Compound, Symmetry, System, Theory, Remark, Result
CuAu-I ordered In₀.₅Ga₀.₅As, "P-4m2, #115", "Ga antisite on the As site, ordered alloy, ground-state structure in each charge state", DD-r2SCAN, not checked against measurements, "lowest eigenvalue of the elastic dipole tensor in charge state -1, with the Fermi level at the VBM (positive for lattice expansion) -4.1 eV; intermediate principal double-force moment of the defect (elastic dipole, positive = expansive), charge -1, Fermi level at the top of the valence band 3.1 eV; maximum eigenvalue of the elastic dipole tensor P_ij for q = -1 and E_F = E_VBM (positive = expansive) 5.3 eV"
SiHCH₃ adsorbed on the Si-terminated (10-11) surface of hexagonal MoSi₂, -, -, rev-vdW-DF2, -, "d_min(Si_ads-Si_surf) 2.47 Å; shortest interfacial Si–Mo bond, adsorbate Si to surface Mo 2.49 Å; shortest interfacial H–Mo bond, adsorbate H to surface Mo 1.79 Å; C–H bond distance in the adsorbate 1.10 Å; C–Si bond distance in the adsorbate 1.88 Å; Si–H bond distance in the adsorbate 1.84 Å"
bimolecular gas-phase insertion step SiF₂ + GeCl₄ → GeCl₃SiClF₂, -, -, ωB97X-D3(BJ), -, d(Ge–Cl) of the broken bond in the product 3.58 Å; residual Ge···Cl Mayer bond order in the product after cleavage of that bond 0.02; newly formed Ge–Si bond distance in the product 2.36 Å; MBO of the newly formed Ge–Si bond in the product 0.85; newly formed Si–Cl bond distance in the product 2.01 Å; MBO of the newly formed Si–Cl bond in the product 1.28
normal As-As bond close to the interface between Al₂O₃ and the As-terminated In₀.₅Ga₀.₅As(001) surface, -, "depth 1.2 Å in the In₀.₅Ga₀.₅As, upper As-terminated (001) face against Al₂O₃, interface 1", hybrid DFT (HSE06), one site in one model; one charge is only metastable; this method missed its lab check, Fermi level position above the In₀.₅Ga₀.₅As VBM where the stable charge state changes between +2 and +1 -0.19 eV; Fermi level position above the In₀.₅Ga₀.₅As VBM where the stable charge state changes between +1 and 0 -0.18 eV